{"formula": "B4Ta3", "sg": "Immm", "xc": "DFT (r2SCAN)", "rms displacement along one axis at 0 K (Ta) [Å]": 0.024, "rms displacement along one axis at 0 K (B) [Å]": 0.052}
{"formula": "hexagonal B2Hf", "case": "n-type carriers", "xc": "r²SCAN with spin–orbit coupling", "remark": "The undoped crystal's own electrons and holes change the coefficient by 10 μV/K or more up to 10²¹ per cm³ at 300 K, up to 10²¹ at 600 K and up to 10²¹ at 900 K, and the second set's often at heavier doping and lower temperature too. Those values hang on the overlap, and on giving electrons and holes the same relaxation time. r2SCAN can close a real gap. HSE06 gives these bands no gap", "Seebeck coefficient at 900 K (doping 1e+18 per cm³) [μV/K]": -32, "Seebeck coefficient at 900 K (doping 1e+19 per cm³) [μV/K]": -32, "Seebeck coefficient at 900 K (doping 1e+20 per cm³) [μV/K]": -32, "Seebeck coefficient at 900 K (doping 1e+21 per cm³) [μV/K]": -28}